DFT results

Formula & Symmetry & Functional & Result \\
\hline
tetragonal AgScC & I4mm, tetragonal & r2SCAN & volumetric mass density 6.21 g/cc; energy above the lowest-energy combination of other phases 95 meV/atom; E_coh 5.14 eV per atom; DOS(E_F) 0.30 per eV per atom \\
triclinic ZrCu2O5 & P-1, triclinic & r2SCAN & volumetric mass density 5.83 g/cc; energy above the lowest-energy combination of other phases 158 meV/atom; E_coh 5.10 eV per atom \\